Computed values

- CdHg5O6 [No. 2]: SevenNet-0+D3(BJ) (machine-learned potential) G_H 15.52 GPa, polycrystalline Young's modulus (Hill) 41.94 GPa, highest phonon frequency at q = 0 for the cell used in the calculation 584.7 cm-1, mixing enthalpy with respect to C2/c HgO and C2/c CdO 6.263 meV per atom, Poisson's ratio (Voigt–Reuss–Hill average) 0.351